Simulation summary

Calculations on a complex of an O interstitial and Si replacing In in bixbyite In₂O₃ (Ia3̄) (charge 0, spin 1/2, on the In site with 6 O at a mean 2.19 Å, about C1 symmetry, nucleus: In with 6 O at 2.07 to 2.28 Å, 2.07 Å from the atom with the most spin) with DFT-HSE06 (remark: this charge is never the stable one) yield an e²Qq/h of ¹¹⁵In of 160 MHz, a quadrupolar asymmetry parameter ηQ of 0.89, a Voronoi spin population of the atom of -0.005 electrons, an atomic s spin population ρs (PAW sphere) of -0.004 electrons and a p-projected spin magnetization within the atom's PAW sphere of -0.006 electrons.
Calculations on a complex of a Zn-on-Ga antisite defect and N replacing O in InGaZnO₄ (P2/m) (Ga and Zn ordered in rows, charge +3, spin 1/2, on the O site with 1 Ga and 3 In at a mean 2.15 Å, about C1 symmetry, nucleus: In with 6 O at 2.12 to 2.32 Å, 3.07 Å from the atom with the most spin) with PBEsol on HSE06 geometries yield an e²Qq/h of ¹¹⁵In of 180 MHz and a Voronoi spin population of the atom of 0.005 electrons.